MgSm₂S₄ in Fd3̄m by r2SCAN+rVV10 (remark: 4f moments left out) -> magnetic moment 0.00 μB per atom